ordered Mg0.25Hg0.25Zn0.5Te (space group P3m1, no. 156)
functional: revTPSS
remark: doubtful: it includes the strain energy of another functional's geometry
enthalpy of formation: -0.41 eV atom⁻¹

Ti2H (space group C2/m, no. 12)
functional: DFT-PBEsol
remark: doubtful: it relaxed to a cell whose proportions differ from the given one's by over 8%
enthalpy of formation: -0.26 eV atom⁻¹

SrAl2O4 (space group Ama2, no. 40)
functional: DFT-PBEsol
enthalpy of formation: -3.07 eV atom⁻¹
measured: SrAl2O4 (P21): formation enthalpy = -554.98 kcal/mol (298 K)

In2Se (space group Cmcm, no. 63)
functional: DFT-PBEsol
enthalpy of formation: -0.29 eV atom⁻¹

Pb2Ge3Si3 (space group Amm2)
functional: mBEEF
enthalpy of formation: 0.26 eV atom⁻¹

Sb4AlN5 (space group I-4m2, no. 119)
functional: DFT-PBEsol
remark: doubtful: two programs disagree under PBEsol
enthalpy of formation: 0.40 eV atom⁻¹

Cd6S5Se (space group C2/m, no. 12)
functional: DFT-r2SCAN
enthalpy of formation: -0.73 eV atom⁻¹

In2Al2AsP3 (space group P-4m2)
functional: DFT-r2SCAN
enthalpy of formation: -0.52 eV atom⁻¹

Ta4Nb2Mo5W (space group I4/mmm, no. 139)
functional: r2SCAN+SOC
remark: doubtful: it includes the strain energy of another functional's geometry
enthalpy of formation: -0.16 eV atom⁻¹

HgBe4S5 (space group I-4m2, no. 119)
functional: DFT-r2SCAN
enthalpy of formation: -0.99 eV atom⁻¹

BaSr2CdTe4 (space group P2/m, no. 10)
functional: rMS-RPBEl
enthalpy of formation: -1.36 eV atom⁻¹

Ti2WCu (space group P4/mmm, no. 123)
functional: WC
enthalpy of formation: -0.08 eV atom⁻¹

ordered Al0.75Ga0.25P0.5Sb0.5 (space group C2, no. 5)
functional: DFT-r2SCAN
enthalpy of formation: -0.44 eV atom⁻¹

cubic Laves phase LuIr2
functional: SevenNet-l3i5 (machine-learned potential)
enthalpy of formation: -0.83 eV atom⁻¹

beta-RbSiH3
functional: DFT-HSE06
enthalpy of formation: -0.15 eV atom⁻¹

ordered Cd0.8Hg0.2Te (space group I-4, no. 82)
functional: PET-OMAD-S (machine-learned potential)
enthalpy of formation: -0.33 eV atom⁻¹

InAlTe3 (space group Cc)
functional: DFT (LDA)
enthalpy of formation: -0.32 eV atom⁻¹

SrMg4SO4 (space group C2/m)
functional: DFT-r2SCAN
enthalpy of formation: -2.51 eV atom⁻¹

CrMn2Ni (space group P4/mmm, no. 123)
functional: DFT-PBEsol
remark: doubtful
enthalpy of formation: 0.05 eV atom⁻¹

ordered Sn0.2Ge0.8S0.2Se0.8 (space group R3m, no. 160)
functional: SevenNet-l3i5 (machine-learned potential)
enthalpy of formation: -0.27 eV atom⁻¹

MgYAlPb2 (space group P3m1, no. 156)
functional: r2SCAN+SOC
enthalpy of formation: -0.31 eV atom⁻¹

Ba2Mn4Pb3Ge (space group Amm2)
functional: MACE-MPA-0 (machine-learned potential)
remark: not the ground state
enthalpy of formation: -0.03 eV atom⁻¹

orthorhombic BeSiN2 (space group Pna21)
functional: DFT-PBEsol
enthalpy of formation: -1.34 eV atom⁻¹

CaMn2As2 (space group P-3m1, no. 164)
functional: DFT-HSE06
remark: not the ground state
enthalpy of formation: -0.85 eV atom⁻¹

Li2TlAlSe4 (space group I-4)
functional: vdW-DF-C09
enthalpy of formation: -0.86 eV atom⁻¹

zircon-type ScPO4
functional: DFT-r2SCAN
enthalpy of formation: -3.17 eV atom⁻¹

Mg3ZnZr4Rh4 (space group I4mm)
functional: MACE-MPA-0 (machine-learned potential)
enthalpy of formation: -0.54 eV atom⁻¹

AlBNSb (space group Pmm2)
functional: DFT (LDA)
remark: doubtful: it includes the strain energy of another functional's geometry
enthalpy of formation: -0.16 eV atom⁻¹

LiBaSH (space group P4/nmm)
functional: DFT (LDA)
enthalpy of formation: -1.29 eV atom⁻¹

HfV2S2Se4 (space group P3m1, no. 156)
functional: DFT (LDA)
remark: doubtful: it includes the strain energy of another functional's geometry
enthalpy of formation: -1.02 eV atom⁻¹

LaAu2InO4 (space group P-3m1, no. 164)
functional: r2SCAN+D3(BJ)-ATM
enthalpy of formation: -1.67 eV atom⁻¹

Nb3WSn2 (space group Amm2, no. 38)
functional: PET-OMat-S (machine-learned potential)
enthalpy of formation: 0.00 eV atom⁻¹